DFT (PBE) gives RuNiAgAl (F-43m) a calculated density of 8.670 g/cm3, a mean distance to the closest neighbouring atom of 2.636 angstrom, a unit-cell parameter a of 6.089 angstrom and an average Ni-site bond length (8 nearest neighbors) of 2.636 angstrom.
DFT (PBE) gives orthorhombic SrHfRu2Ge2 (Pmn21, No. 31) a unit-cell parameter a of 4.429 angstrom, a unit-cell edge length b of 7.405 angstrom, a c of 7.128 angstrom, a calculated density of 8.716 g/cm3, a mean distance to the closest neighbouring atom of 2.612 angstrom and a minimum first-shell distance around Ru of 2.495 angstrom.
r2SCAN meta-GGA gives orthorhombic HfCo5NiGe6 (Cmm2, No. 35) (pressure: 5 GPa) a net magnetization of 0.08 μ_B/atom.
MACE-MPA-0 (machine-learned potential) gives trigonal SnSi2Ge3 (P3m1, No. 156) (-0.5% [1-100] uniaxial strain) an elastic strain energy of 0.165 meV per atom and a tension-positive uniaxial stress of -0.435 GPa.